Task: estimate the r2SCAN+rVV10 result for the reaction Ru(tmm)(CO)3 → Ru(tmm)(CO)2* + CO (Ru(tmm)(CO)3 = tricarbonyl(trimethylenemethane)ruthenium) at a full inhibitor layer of 1,2-ethanedithiol (bound by ethanedithiol + NH2* → C2H5S2* + NH3; 3.4 per nm²), less one molecule per cell, on amorphous Si3N4, surface groups: 4.3 NH2/nm² + 4.3 NH/nm² (1.16 nm² cell) (remark: an unconfirmed saddle; one patch of a glass that a learned potential made; the reference layer relaxed to a lower form; the slab has a lower form).
Answer: reacting Ru-N distance at the transition state 2.97 Å and reacting Ru-C distance at the transition state 2.76 Å

Q: What does transition-state theory on optB88-vdW//r2SCAN+rVV10 give for bis(ethylcyclopentadienyl)ruthenium adsorbed on a full inhibitor layer of butylphosphonic acid (bound by BuPO3H2 → PC4H10O3* + ½ H2; 5.4 per nm²) on clean Co(0001) surface (1.47 nm² cell) (remark: not checked against measurements; with estimated vibrations)?
A: The log10 of the rate constant of molecular desorption in s⁻¹ (150 °C) is 11.6 and the log10 of the rate constant of molecular desorption in s⁻¹ (250 °C) is 12.9.

Task: estimate the transition-state theory on rev-vdW-DF2//r2SCAN+rVV10 result for the reaction [C4H7O2]* + Ru(EtCp)2 → EtCp* + [C4H7O2]Ru(EtCp)* (Ru(EtCp)2 = bis(ethylcyclopentadienyl)ruthenium) at a full inhibitor layer of butanoic acid (bound by nPrCOOH → C4H7O2* + ½ H2; 5.6 per nm²) on clean TiN (100) facet (1.78 nm² cell, gas at 10 Pa) (remark: not checked against measurements; from a constrained structure, not a true saddle; with estimated vibrations).
Answer: log10 of the rate constant of the reaction from the adsorbed state in s⁻¹ (250 °C) -65.4

Task: estimate the transition-state theory on r2SCAN+rVV10 result for bis(cyclopentadienyl)ruthenium adsorbed on 2×1 reconstruction of Si(100) with one NH2 and one H coadsorbed on each dimer and NH2 at the same end of every dimer in a row (1.18 nm² cell) (remark: not checked against measurements).
Answer: Arrhenius activation energy of molecular desorption (250 °C) 0.57 eV, log10 of the prefactor of molecular desorption in s⁻¹ (250 °C) 16.5, log10 of the rate constant of molecular desorption in s⁻¹ (150 °C) 9.7, log10 of the rate constant of molecular desorption in s⁻¹ (250 °C) 11.0, log10 of the rate constant of molecular desorption in s⁻¹ (350 °C) 11.9 and log10 of the rate constant of molecular desorption in s⁻¹ (450 °C) 12.5

Q: What does r2SCAN+rVV10 give for (cyclopentadienyl)tris(dimethylamido)hafnium adsorbed on a full inhibitor layer of octylphosphonic acid (bound by OctPO3H2 + OH* → PC8H18O3* + H2O; 4.1 per nm²) on a-SiO2 with a surface OH coverage of 4.1 per nm² (1.45 nm² cell) (remark: not checked against measurements; one patch of a glass that a learned potential made; the slab has a lower form)?
A: The molecular adsorption energy (negative if bound) is -0.69 eV.

Task: estimate the transition-state theory on r2SCAN+rVV10 result for the reaction Si(NCO)4 → Si(NCO)3* + NCO* on clean Ru(0001) surface (1.01 nm² cell, gas at 10 Pa) (remark: this method missed its lab check on sticking probabilities; a lower path may exist).
Answer: Arrhenius activation energy of the reaction from the adsorbed state (250 °C) 0.95 eV, log10 of the prefactor of the reaction from the adsorbed state in s⁻¹ (250 °C) 13.1, log10 of the rate constant of the reaction from the adsorbed state in s⁻¹ (250 °C) 4.0, log10 of the reverse rate constant in s⁻¹ (250 °C) 5.6 and log10 of the forward rate per site in s⁻¹, ignoring the reverse reaction (250 °C) 3.8

Task: estimate the HSE06-D3(BJ)//r2SCAN+rVV10 result for Mo(CO)6 adsorbed on hydroxylated hexagonal La2O3(0001) slab with a surface OH concentration of 10.0 nm⁻² (1.20 nm² cell) (remark: not checked against measurements; a lower, reacted state exists; the slab has a lower form; the surface has many forms, and lower ones may exist).
Answer: molecular adsorption energy (negative if bound) -0.71 eV

Q: What does transition-state theory on HSE06-D3(BJ)//r2SCAN+rVV10 give for the reaction Mo(PhEt)2 → Mo(PhEt)* + PhEt (Mo(PhEt)2 = bis(ethylbenzene)molybdenum) on 4H-SiC(0001) slab with every top-layer silicon atom terminated by one OH group (0.98 nm² cell, gas at 10 Pa) (remark: r2SCAN+rVV10 missed its lab check on sticking probabilities; a lower path may exist; crowded by its periodic images; its electronic state is in doubt; on the hexagonally stacked one of this polytype's two terraces; the path was followed in a higher electronic state; the saddle covers only part of the step; the saddle may be that of another motion)?
A: The log10 of the reverse rate constant in s⁻¹ (250 °C) is 1.7.

Task: estimate the rev-vdW-DF2//r2SCAN+rVV10 result for the reaction RuCp2 → Ru(C5H5)* + C5H5* (RuCp2 = bis(cyclopentadienyl)ruthenium) on a-MoO3 with 4.1 OH/nm² (Mo native oxide model) (1.46 nm² cell) (remark: r2SCAN+rVV10 missed its lab check on barriers; a higher saddle may lie on the way; a lower path may exist; one patch of a glass that a learned potential made; the path was followed in a higher electronic state; the saddle covers only part of the step).
Answer: transition-state energy (relative to the separated reactants) 1.93 eV

Task: estimate the transition-state theory on optB88-vdW//r2SCAN+rVV10 result for trichloro(cyclopentadienyl)hafnium adsorbed on a full inhibitor layer of acetic acid (bound by AcOH → C2H3O2* + ½ H2; 6.7 per nm²), less one molecule per cell, on clean Cu(111) surface (1.48 nm² cell, gas at 10 Pa) (remark: not checked against measurements; the adsorbed precursor has a lower state, perhaps behind a barrier; with estimated vibrations).
Answer: log10 of the equilibrium fractional coverage by the intact molecule, ignoring reactions (250 °C) -8.7

Task: estimate the transition-state theory on ωB97M-V//r2SCAN+rVV10 result for the reaction O-H* + HfCpCl3 → O-Hf(C5H5)Cl2* + HCl (HfCpCl3 = trichloro(cyclopentadienyl)hafnium) at a full inhibitor layer of (dimethylamino)trimethylsilane (bound by SiMe3(NMe2) + H* → SiC3H9* + C2H7N; 2.5 per nm²) on amorphous HfO2 with 6.7 OH per nm² (1.19 nm² cell, gas at 10 Pa) (remark: not checked against measurements; from a constrained structure, not a true saddle; one patch of a glass that a learned potential made; with estimated vibrations).
Answer: Arrhenius activation energy of the reaction from the adsorbed state (250 °C) 1.34 eV and log10 of the reaction probability per collision (250 °C) -12.2

Task: estimate the rev-vdW-DF2//r2SCAN+rVV10 result for the reaction HfCl4 → HfCl3* + Cl* at a full inhibitor layer of phenylphosphonic acid (bound by PhPO3H2 → PC6H6O3* + ½ H2; 2.0 per nm²) on clean W(110) surface (1.48 nm² cell) (remark: not checked against measurements).
Answer: transition-state energy (relative to the separated reactants) -0.47 eV, activation barrier (from the adsorbed state) 0.67 eV, shift of the transition-state energy by the inhibitor (inhibited less uninhibited surface, each at its best site) 2.15 eV and reaction energy (from the separated reactants to the adsorbed products) -0.91 eV

Task: estimate the transition-state theory on rev-vdW-DF2//r2SCAN+rVV10 result for the reaction Ru(chd)(CO)2* + H2 → Ru(chd)(CO)2(H2) (which leaves the surface) on AlN(0001), with NH2 on three in four of the top Al atoms and NH3 on the rest, carrying the product of Ru(chd)(CO)3 → Ru(chd)(CO)2* + CO (1.00 nm² cell, gas at 10 Pa) (remark: not checked against measurements; a barrierless path may exist; the polar slab has an unscreened field; the surface rearranged as it relaxed).
Answer: log10 of the net rate per site in s⁻¹, ignoring competing reactions (150 °C) 2.1, log10 of the net rate per site in s⁻¹, ignoring competing reactions (250 °C) 2.6, log10 of the net rate per site in s⁻¹, ignoring competing reactions (350 °C) 3.0 and log10 of the net rate per site in s⁻¹, ignoring competing reactions (450 °C) 3.3

Task: estimate the transition-state theory on HSE06-D3(BJ)//r2SCAN+rVV10 result for the reaction Cl* + PH2(tBu) → PH(tBu)* + HCl (PH2(tBu) = (tert-butyl)phosphine) on Si0.5Ge0.5(100)-(2×1), with one Cl on each dimer atom (1.22 nm² cell, gas at 10 Pa) (remark: r2SCAN+rVV10 missed its lab check on sticking probabilities; a lower, reacted state exists; one random arrangement of the alloy).
Answer: log10 of the net rate per site in s⁻¹, ignoring competing reactions (150 °C) -4.3, log10 of the net rate per site in s⁻¹, ignoring competing reactions (250 °C) -3.5, log10 of the net rate per site in s⁻¹, ignoring competing reactions (350 °C) -2.9 and log10 of the net rate per site in s⁻¹, ignoring competing reactions (450 °C) -2.5

Q: What does r2SCAN+rVV10 give for the reaction Mo(NtBu)2(NMe2)* + H2 → MoH(NtBu)2* + HNMe2 on hydroxylated monoclinic ZrO2(-111), with 4.5 bridging OH per nm², carrying the product of O-H* + Mo(NtBu)2(NMe2)2 → O-Mo(NtBu)2(NMe2)* + HNMe2 (1.33 nm² cell)?
A: The length of the new Mo-H bond in the product is 1.74 Å.

Q: What does transition-state theory on r2SCAN+rVV10 give for the reaction Ru(cymene)(C6H7)* + H2 → RuH(C6H7)(cymene·H)* on Cu2O(100) with 5.6 bridging OH per nm² (a model of copper's native oxide), carrying the product of Ru(cymene)(chd) → C16H21Ru* + H* (by C-H scission, and then H2O leaves to the gas, taking the surface's OH with it) (1.43 nm² cell, gas at 10 Pa) (remark: not checked against measurements; a lower path may exist; the precursor's own reaction is doubtful; the product can fall back, so it assumes a further step that takes 1 s; with estimated vibrations)?
A: The log10 of the net rate per site in s⁻¹, ignoring competing reactions (150 °C) is -21.3, the log10 of the net rate per site in s⁻¹, ignoring competing reactions (250 °C) is -19.1, the log10 of the net rate per site in s⁻¹, ignoring competing reactions (350 °C) is -17.7 and the log10 of the net rate per site in s⁻¹, ignoring competing reactions (450 °C) is -16.7.

Task: estimate the transition-state theory on rev-vdW-DF2//r2SCAN+rVV10 result for the reaction O-H* + Hf(MeCp)2Me(OMe) → O-Hf(MeCp)2Me* + MeOH (Hf(MeCp)2Me(OMe) = methoxo(methyl)bis(methylcyclopentadienyl)hafnium) on NH2/OH/NH-terminated amorphous Si2N2O (1.7, 3.4 and 3.4 groups/nm², respectively) (1.18 nm² cell, gas at 10 Pa) (remark: this method missed its lab check on sticking probabilities; its edge-sharing tetrahedra may be unusually reactive; one patch of a glass that a learned potential made; the slab has a lower form).
Answer: Arrhenius activation energy of the reaction from the adsorbed state (250 °C) 0.58 eV, log10 of the rate constant of the reaction from the adsorbed state in s⁻¹ (250 °C) 5.5 and log10 of the reaction probability per collision (250 °C) -4.8

Task: estimate the rev-vdW-DF2//r2SCAN+rVV10 result for the reaction MoO2Cl2 → MoO2Cl2* (between the inhibitors) at a full inhibitor layer of butanethiol (bound by BuSH → C4H9S* + ½ H2; 5.9 per nm²), less one molecule per cell, on bare Mo(110) (1.54 nm² cell) (remark: not checked against measurements).
Answer: reaction energy (from the separated reactants to the adsorbed products) -3.22 eV

Task: estimate the transition-state theory on r2SCAN+rVV10 result for the reaction Ru(tmm)(CO)3 → C7H5O3Ru* + H* (by C-H scission; Ru(tmm)(CO)3 = tricarbonyl(trimethylenemethane)ruthenium) at a full inhibitor layer of pyridine (bound by pyridine → C5H4N* + ½ H2; 4.2 per nm²), less one molecule per cell, on bare Pt(111) (1.67 nm² cell, gas at 10 Pa) (remark: not checked against measurements; from a constrained structure, not a true saddle; the inhibitors move aside, over an unknown barrier; the rate leaves out the wait in a deeper state, so may be far too fast; the top may be a constrained point on the way into the layer; with estimated vibrations).
Answer: log10 of the net rate per site in s⁻¹, ignoring competing reactions (150 °C) -2.4, log10 of the net rate per site in s⁻¹, ignoring competing reactions (250 °C) -2.3 and log10 of the net rate per site in s⁻¹, ignoring competing reactions (350 °C) -2.1

Q: What does transition-state theory on r2SCAN+rVV10 give for the reaction Hf(NMe2)4 → C8H23HfN4* + H* (by C-H scission; Hf(NMe2)4 = tetrakis(dimethylamido)hafnium) at a full inhibitor layer of acetylacetone (enol) (bound by Hacac → C5H7O2* + H*; 2.6 per nm²) on bare (001) face of TiSi2 in the C54 structure (Strukturbericht notation) (1.57 nm² cell, gas at 10 Pa) (remark: not checked against measurements; other bonds change too; the slab has a lower form; with estimated vibrations)?
A: The log10 of the reverse rate constant in s⁻¹ (250 °C) is -1.1.

Task: estimate the transition-state theory on optB88-vdW//r2SCAN+rVV10 (no better than guessing on published processes) result for the initial uptake of dimethylbis(methylcyclopentadienyl)hafnium with no inhibitor on TiN(111) with a monolayer of O occupying the next N sites and an H:O ratio of 1:3 in that layer, versus amorphous SiO2 with 4.1 OH per nm² (precursor at 10 Pa) (remark: r2SCAN+rVV10 missed its lab check on sticking probabilities; first steps on ideal surfaces, not a film's selectivity; one patch of a glass that a learned potential made; the slab has a lower form; this approach missed its lab check on selectivity; uptake on oxidised TiN may be too high).
Answer: log10 of the uptake rate on oxidised TiN over that on SiO2 (150 °C) -0.4, log10 of the uptake rate on oxidised TiN over that on SiO2 (250 °C) -1.1 and log10 of the uptake rate on oxidised TiN over that on SiO2 (350 °C) -1.4

Q: What does transition-state theory on r2SCAN+rVV10 give for the reaction O-[C8H11O2Si]* + MoO2Cl2 → O-MoOCl2(O[C8H11O2Si])* at a full inhibitor layer of trimethoxy(phenyl)silane (bound by SiPh(OMe)3 + H* → SiC8H11O2* + CH4O; 1.8 per nm²) on a-Al2O3 with a surface OH coverage of 7.2 per nm² (1.11 nm² cell, gas at 10 Pa) (remark: not checked against measurements; a higher saddle may lie on the way; an unconfirmed saddle; one patch of a glass that a learned potential made; the product can fall back, so it assumes a further step that takes 1 s; the slab has a lower form; with estimated vibrations)?
A: The log10 of the net rate per site in s⁻¹, ignoring competing reactions (250 °C) is -4.3, the log10 of the net rate per site in s⁻¹, ignoring competing reactions (400 °C) is -6.6 and the log10 of the net rate per site in s⁻¹, ignoring competing reactions (550 °C) is -8.0.

Task: estimate the transition-state theory on optB88-vdW//r2SCAN+rVV10 result for tricarbonyl(trimethylenemethane)ruthenium adsorbed on a full inhibitor layer of acetylacetone (enol) (bound by Hacac + OH* → C5H7O2* + H2O; 2.5 per nm²) on native-oxide model for ruthenium consisting of a disordered RuO2 layer on Ru(0001) with 3.8 OH per square nanometre (1.57 nm² cell) (remark: not checked against measurements; its electronic state is in doubt; one patch of a glass that a learned potential made; with estimated vibrations).
Answer: Arrhenius activation energy of molecular desorption (250 °C) 1.05 eV, log10 of the rate constant of molecular desorption in s⁻¹ (150 °C) 5.0, log10 of the rate constant of molecular desorption in s⁻¹ (250 °C) 7.4 and log10 of the rate constant of molecular desorption in s⁻¹ (350 °C) 9.0

Q: What does optB88-vdW//r2SCAN+rVV10 give for the reaction [C4H9O3P]* + Ru(tmm)(CO)3 → [C4H9O3P]Ru(tmm)(CO)2* + CO (Ru(tmm)(CO)3 = tricarbonyl(trimethylenemethane)ruthenium) at a full inhibitor layer of butylphosphonic acid (bound by BuPO3H2 → PC4H10O3* + H*; 2.8 per nm²), less one molecule per cell, on wurtzite-structure (B4) CoO(0001) with 5.7 bridging OH per nm², standing in for the native oxide of cobalt (1.40 nm² cell) (remark: not checked against measurements; an unconfirmed saddle; this method nearly closes the oxide's gap)?
A: The transition-state energy (relative to the separated reactants) is 0.70 eV and the activation barrier (from the adsorbed state) is 1.90 eV.

Q: What does r2SCAN+rVV10 give for the reaction RuCp2 → Ru(C5H5)* + C5H5* (RuCp2 = bis(cyclopentadienyl)ruthenium) on amorphous InGaZnO4 with 6.9 OH per nm² (1.16 nm² cell) (remark: one patch of a glass that a learned potential made; other bonds change too; the slab has a lower form)?
A: The length of the new Ru-O bond in the product is 2.08 Å and the length of the new C-In bond in the product is 2.28 Å.

Task: estimate the transition-state theory on r2SCAN+rVV10 result for H2 adsorbed on native W oxide modelled as amorphous WO3 at an OH density of 4.1 nm⁻², after the reaction O-H* + MoCl5 → O-MoCl4* + HCl (1.46 nm² cell, gas at 10 Pa) (remark: not checked against measurements; one patch of a glass that a learned potential made; the precursor's own reaction is doubtful).
Answer: log10 of the equilibrium fractional coverage by the intact molecule, ignoring reactions (250 °C) -6.7